Computed values

Q: What does ωB97M-V/SMD//B3LYP-D4 give for the aqueous cleavage of the Al-O bond of Al(OH)2(H2O)-OSi(OH)3 (a cluster model of a silicate of Al) by water (helped by NH3) (3 extra explicit H2O, [etchant] = 1 M, hydrolysis pathway) (remark: this method missed its lab check; the metal has fewer neighbors than in many solids, so may react far more easily than its film; the metal may hold too few waters; ωB97M-V's barriers on metals are below measured ones; forms with a further bridge, which can be much lower, were left out)?
A: The gas-phase electronic part of the Gibbs energy barrier at 25 °C is 47.8 kJ/mol, the continuum solvation part of the Gibbs energy barrier at 25 °C is 35.0 kJ/mol, the zero-point part of the Gibbs energy barrier at 25 °C is -11.9 kJ/mol, the thermal enthalpy part of the Gibbs energy barrier at 25 °C is -0.4 kJ/mol and the entropic (-TΔS) part of the Gibbs energy barrier at 25 °C is -0.6 kJ/mol.

Task: estimate the r2SCAN with half a core hole result for an O atom (of a hydroxyl; neighbours Ga at 1.88 Å (which has 4 O), In at 2.12 Å (6 O); H at 0.994 Å; 0.99 Å from the defect) at interstitial H (charge +1; as a hydroxyl; nearest metals Ga at 2.5 Å, In at 2.7 Å, In at 2.7 Å, Ga at 2.8 Å and In at 3.1 Å) in amorphous In-Ga oxide (In:Ga = 1:1) (1 eV broadening, energy scale calibrated to ZnO's measured peak) (remark: not checked against measurements; a learned potential made the glass).
Answer: peak cross-section of the O K-edge absorption (1st of 3 peaks) 0.53 Mb, peak cross-section of the O K-edge absorption (2nd of 3 peaks) 1.56 Mb and peak cross-section of the O K-edge absorption (3rd of 3 peaks) 0.54 Mb

Task: estimate the HSE06-D3(BJ)//r2SCAN+rVV10 result for the etch step (*Cl)(*SbCl)GaCl2 → the surface without it + GaCl3(g) (GaCl3 leaving; once the site has reacted with 3 Cl2) on clean GaSb(110) surface (1.58 nm² supercell) (remark: not checked against measurements; other bonds change too).
Answer: reaction energy (to the separated products) 0.58 eV and desorption energy of the gaseous product 1.74 eV

Q: What does optB88-vdW//rev-vdW-DF2 give for an adlayer of atomic C on Al/Cu-terminated η2-CuAl(001) (axes b < c < a) (supercell area of 1.23 nm²) (remark: not checked against measurements)?
A: The mean formation energy per adsorbate (0.8 per nm², against CH4(g) and H2(g)) is 2.29 eV.

Task: estimate the DFT (PBEsol) result for the band of the symmetric Si-C stretch of CH3 bonded to Si (one mode per cell) at the reacting site after the step SiMe3(NMe2) → SiMe3* + NMe2* on pristine m-ZrO2(-111) surface (1.3 nm² surface cell) (remark: such values missed their lab check in r2SCAN+rVV10; the product may have lower forms).
Answer: harmonic wavenumber 611 cm-1

Task: estimate the LAK on r2SCAN geometries result for an O atom (bonded to 3 Ga; 2.55 Å from the defect) at an O vacancy (charge 0; the missing O was bonded to 4 Ga; nearest metals Ga at 2.0 Å, Ga at 2.1 Å, Ga at 2.3 Å, Ga at 2.3 Å and Ga at 3.1 Å) in Ga2O3 in the amorphous state (remark: such values missed their lab check; a learned potential made the glass).
Answer: quadrupole coupling C_Q of ¹⁷O 4.18 MHz

Q: What does rev-vdW-DF2 give for CH3CH2I(ad) → CH2CH2I(ad) + H(ad) on Cp/Mo(110) (Cp precoverage 2.3 × 10¹⁴ cm⁻²) (supercell area of 1.75 nm²) (remark: this method missed its lab check on clean surfaces' barriers; any barrier to entering the layer is left out; the saddle is mainly another motion than the bond's breaking; further bonds break past the saddle)?
A: The energy of the transition state relative to the gas-phase reactant is -1.18 eV.

Q: What does LAK ΔSCF on r2SCAN geometries give for a Si atom (bonded to 4 O at 1.59 to 1.66 Å; 5.0 Å into the amorphous SiO2 from the electrode's outer plane) in a stack of amorphous SiO2 between Pt(111) electrodes (remark: atoms' shifts narrowly missed their lab check; one small model of the interface; the stack has a lower, rebuilt form; the oxide's binding energies are probably too high)?
A: The core-level Si 2p binding energy (from the Fermi level, calibrated to one measured line) is 103.09 eV.

Q: What does PBEsol on r2SCAN geometries give for Be on Ta's site in amorphous Ni50Ta50 (mean over sites) (remark: not checked against measurements; a learned potential made the glass; only 2 sites gave a value; sites were chosen for an easy hop of the host's atom)?
A: The barrier to hop into a neighbouring Ta vacancy is 0.38 eV.

Q: What does r2SCAN meta-GGA give for a Zn atom (with a share of the trapped electrons; neighbours O at 1.96 and 1.98 Å; nearest metal Zn at 2.53 Å; 1.5 Å from the defect) at an O vacancy (charge 0; the missing O was bonded to 4 Zn; nearest metals Zn at 1.2 Å, Zn at 1.5 Å, Zn at 2.6 Å, Zn at 3.0 Å and Zn at 3.0 Å) in amorphous In-Zn oxide (In:Zn = 1:3) (remark: not checked against measurements; a learned potential made the glass; it may ionize in a larger cell; includes a lasting rearrangement of the glass; with the core hole its sign may differ)?
A: The initial-state Zn 1s binding-energy shift (relative to its element's mean in the defect-free film) is 1.08 eV and the initial-state Zn 1s binding-energy shift (relative to the same atom without the defect) is 0.97 eV.

Task: estimate the ωB97X-D3(BJ) result for WHCl4 + AlH3 → WH2Cl3 + AlH2Cl (gas-phase ligand exchange) (remark: a structure keeps a stray imaginary mode).
Answer: reaction entropy at 298 K and 1 bar 26.9 J/(mol K) and zero-point contribution to the reaction enthalpy 3.1 kJ/mol

Q: What does r2SCAN on r2SCAN+rVV10 geometries give for reacted AlMe2Cl (split into CH3AlCl2 (with Cl from the slab, on Cl) and CH3 (on Si)) on (101)-oriented α-cristobalite SiO2 with 4.9 × 10¹⁴ surface Cl atoms/cm² (coverage = 0.61/nm2) (remark: other products may be lower)?
A: The shift of the vacuum level by the adsorbate (relative to the adsorbate-free surface) is 0.28 eV.

Task: estimate the DD-RSH-CAM result for gold at an interstitial site (Au_{i}) in scandium aluminum nitride (ScAl7N8) (Cm) (atomically ordered alloy) (remark: a lower state may be missing; a charge may not be stable; a further charge may be stable; this method missed its lab check).
Answer: lowest stable charge -3 e

Q: What does HSE06 on r2SCAN+rVV10 geometries give for rock salt GaN with P on 4.17% of the anion sites (stress-free, Ga48P2N46 cell) (remark: not checked against measurements)?
A: The highest filled level relative to the wurtzite phase's (aligned at the anions) is 0.08 eV and the lowest empty level relative to the wurtzite phase's (aligned at the anions) is -0.34 eV.

Q: What does r2SCAN ΔSCF give for the silicon-aluminum pair (SiHf–AlHf) in hafnium zirconium oxide (HfZrO4) (Pc) (polar orthorhombic phase, Hf and Zr in alternate (001) planes, charge -1, atom: O with 1 Si at 1.66 Å, 1 Al at 1.88 Å and 1 Zr at 2.28 Å, 1.7 Å from the defect) (remark: such values missed their lab check)?
A: The core-level O 1s binding-energy shift (relative to the same site in the perfect crystal) is 0.88 eV, the core-level O 1s binding-energy shift (relative to the mean over O's sites in the perfect crystal) is 0.66 eV, the initial-state part of the O 1s shift (relative to the same site in the perfect crystal) is 0.25 eV and the final-state (screening) part of the O 1s shift (relative to the same site in the perfect crystal) is 0.63 eV.

Task: estimate the HSE06 on r2SCAN geometries result for an O atom (bonded to 2 In and 2 Ga; 3.87 Å from the defect) at interstitial H (charge +1; as a hydroxyl; nearest metals Ga at 2.2 Å, In at 2.6 Å, In at 3.0 Å, Ga at 3.1 Å and In at 3.2 Å) in amorphous ternary oxide containing indium and gallium in a mole ratio of 3 to 1 (remark: such values missed their lab check; a learned potential made the glass).
Answer: quadrupole coupling C_Q of ¹⁷O -2.34 MHz

Task: estimate the RPBE//rev-vdW-DF2 result for the surface reaction MoBr4* + SiI3* → MoBr3* + SiBrI3* on an Si-terminated (10-11) slab of hexagonal MoSi2 (remark: the surface itself rearranges; an adsorbate has partly split; close to its periodic image, so may depend on the cell's size; the path's real top is probably higher; only an estimate, as no saddle converged; further bonds break past the saddle).
Answer: activation barrier from the separately adsorbed reactants 0.80 eV

Task: estimate the DD-RSH-CAM result for a lanthanum-for-niobium substitution (LaNb) in ζ-Nb2O5.
Answer: distance from the La atom to its nearest neighbour, O (charge -2) 2.20 Å and displacement of the La atom from the lattice site (charge -2) 0.22 Å

Task: estimate the PBEsol on HSE06 geometries result for the vacancy-gallium pair (VN–GaAl) in wurtzite AlN (P63mc) (charge 0, spin 1/2, about C1 symmetry, nucleus: N with 3 Al at 1.86 to 1.87 Å and 1 Ga at 1.99 Å, 1.99 Å from the atom with the most spin).
Answer: isotropic ¹⁴N hyperfine coupling a 24.5 MHz, axial ¹⁴N hyperfine coupling b (A∥ = a + 2b) 3.00 MHz, quadrupole coupling eQVzz/h of ¹⁴N 0.94 MHz and net spin on the atom (in its Voronoi cell) 0.068 electrons

Q: What does harmonic transition-state theory on r2SCAN+rVV10//rev-vdW-DF2 give for the surface reaction Rh(CH2CHCH2)(CO)2(ads) → Rh(CO)2(ads) + CH2CHCH2(ads) on Rh(111) at an initial CH2CHCH2 coverage of 2.0 nm⁻² (supercell area of 1.01 nm²) (remark: the same calculation in rev-vdW-DF2 missed its lab check on clean surfaces' barriers; the layer rearranges into a higher form than its reference, and a lower one may exist; DFT didn't follow the whole path; the slab's lower magnetic state isn't used; may be too fast, as any rise to the separated fragments isn't counted)?
A: The log10 of the forward rate constant in s⁻¹ (200 °C) is 2.7, the log10 of the forward rate constant in s⁻¹ (300 °C) is 4.4, the log10 of the forward rate constant in s⁻¹ (400 °C) is 5.6 and the log10 of the reaction probability per collision from the gas (300 °C, if the layer doesn't block it) is 0.0.

Task: estimate the r2SCAN meta-GGA result for a Ga atom (bonded to 4 O; 3.68 Å from the defect) at interstitial H (charge +1; as a hydroxyl; nearest metals Ga at 2.4 Å, In at 2.6 Å, Ga at 2.7 Å, Zn at 2.9 Å and Ga at 3.2 Å) in amorphous phase of In-Ga-Zn-O with 1:3:2 cation stoichiometry (remark: such values missed their lab check; a learned potential made the glass).
Answer: quadrupole coupling C_Q of ⁷¹Ga 22.4 MHz and field-gradient asymmetry η 0.54

Task: estimate the harmonic transition-state theory on r2SCAN+rVV10//rev-vdW-DF2 result for the reaction ZrCp2Cl* + AlH3Cl* → ZrHCp2Cl* + AlH2Cl* on Al-terminated D023-ZrAl3(110) (remark: the same calculation in rev-vdW-DF2 missed its lab check on barriers; the path may rise further; the barrier may be far too high, as the path may not begin at the reactant's lowest pose; only an estimate, as no saddle converged; further bonds break past the saddle).
Answer: log10 of the forward rate constant in s⁻¹ (200 °C, per site at unit coverages) 5.0, log10 of the forward rate constant in s⁻¹ (300 °C, per site at unit coverages) 6.4, log10 of the forward rate constant in s⁻¹ (400 °C, per site at unit coverages) 7.4 and log10 of the backward rate constant in s⁻¹ (300 °C, per site at unit coverages) 1.5

Q: What does RPBE//rev-vdW-DF2 give for BH2 adsorbed on Ir(111) precovered with 3.1 acac per nm² (1.61 nm² cell, acac: acetylacetonate) (remark: the same calculation in rev-vdW-DF2 missed its lab check on clean surfaces; the layer rearranges into a lower form than its reference; an adsorbed state may be short-lived; the layer has a lower arrangement that the search missed; the search may have missed a lower arrangement of the layer; the clean surface's cell may differ in width)?
A: The change in adsorption energy from the clean surface (positive if weaker) is 0.61 eV.

Q: What does r2SCAN+rVV10 give for one NO molecule in SiBCN (amorphous, 8 at% H, model formula Si28B24N54C8H10) (at one cell's bottleneck, in a ring of 2 Si, 5 B, 2 C and 5 N atoms, centred 1.23 Å from the nearest atom of the undisturbed glass, closest contact O to H 1.81 Å) (remark: the glass is a bond-switching model; the search can miss sites where the gas takes an electron or reacts; for the intact gas, which may also react with the glass)?
A: The length of the hop over the barrier is 3.1 Å, the largest net move of an atom of the glass in the hop over the barrier is 0.6 Å, the barrier of that single hop from its shallower side (at coarser settings) is 0.21 eV and the barrier of that single hop from its deeper side (at coarser settings) is 1.74 eV.